We ran MACE-MPA-0 (machine-learned potential) on SiGe in Iba2 and found that its cell volume per atom is 19.8 A^3/atom.
When Mg2SiGeO6 in Cm (shear strain of +3.38% between the [010] and [100] directions) is calculated with DFT-PBEsol, the electron effective mass is 0.37 m0.